| Crystal | Space group | System | Theory | Result |
|---|---|---|---|---|
| Mg2CdZnO4 | P3m1 | P3m1 order with 40% unlike pairs | mBJ | calculated Eg 2.6 eV |
| ordered PbS0.5Se0.5 | R-3m | +1.5% (0001) biaxial strain | PET-MAD-S 1.6 (machine-learned potential) | atomic volume 28 Å³/atom |
| MnCoNi6 | R-3m | at a pressure of 16 GPa | DFT (PBEsol) | volume change -6.510 % |
| Cs2AuMnCl6 | P-3m1 | at a pressure of 2 GPa | DFT (PBE) | magnetization M 0.4 μB/atom |